Calculated properties

Within anisotropic Eliashberg theory in PBEsol, rhombohedral BiTa2S4 (space group R-3m) is found to have a superconducting temperature by anisotropic Eliashberg theory of 4.3 K.